Sc9Hf2Zr (Immm)
functional: r2SCAN
volume: 23.9 Å³ per atom